Q: What does WC give for the (100) surface plane of titanium palladium silicide (TiPdSi2) (Pmn21) (thickness t = 7.8 Å) (remark: doubtful: it includes the strain energy of another functional's geometry)?
A: The surface formation energy is 1.32 J/m².

Task: estimate the r2SCAN+D3(BJ) result for zincblende boron phosphide(110) (thickness t = 16.0 Å) (remark: doubtful: it includes the strain energy of another functional's geometry).
Answer: surface formation energy 2.37 J/m²

Task: estimate the PET-OMAD-S (machine-learned potential) result for the (10-10) surface of TiN (P63/mmc) (10.1 Å film).
Answer: surface formation energy 2.36 J/m²

Q: What does GGA-PBE give for cubic aluminum nitride(110) (F-43m) (thickness t = 4.6 Å) (remark: doubtful: it includes the strain energy of another functional's geometry)?
A: The surface formation energy is 2.36 J/m².

Task: estimate the DFT-LDA result for the (10-10) surface plane of indium aluminum oxide (InAlO3) (P63/mmc) (thickness t = 11.3 Å) (remark: doubtful: it includes the strain energy of another functional's geometry).
Answer: surface formation energy 1.25 J/m²

Q: What does SevenNet-l3i5 (machine-learned potential) give for the (010) surface of HfZrO4 (P21/m) (7.2 Å film)?
A: The surface formation energy is 0.89 J/m².

Task: estimate the GGA-PBEsol result for the (100) surface plane of hafnium zirconium selenide (HfZrSe4) (I-4m2) (thickness t = 5.3 Å).
Answer: surface formation energy 0.28 J/m²

Task: estimate the WC result for the (100) surface of CuSeS (Pca21) (12.0 Å film) (remark: doubtful: it includes the strain energy of another functional's geometry).
Answer: surface formation energy 0.38 J/m²

Task: estimate the PET-MAD-S 1.6 (machine-learned potential) result for the (11-20) surface of ScGa3C3 (P-6m2) (5.1 Å film).
Answer: surface formation energy 0.85 J/m²

Q: What does GGA-PBE give for the (010) surface plane of tantalum vanadium carbide (Ta2VC3) (C2/c) (thickness t = 9.3 Å) (remark: doubtful: it includes the strain energy of another functional's geometry)?
A: The surface formation energy is 3.11 J/m².

Q: What does GGA-PBE give for the (010) surface of CuInSeS (Cc) (8.0 Å film) (remark: doubtful: it includes the strain energy of another functional's geometry)?
A: The surface formation energy is 0.40 J/m².

Q: What does PET-MAD-S 1.6 (machine-learned potential) give for Pb3SeTe2(11-20) (P-3m1) (thickness t = 9.1 Å)?
A: The surface formation energy is 0.27 J/m².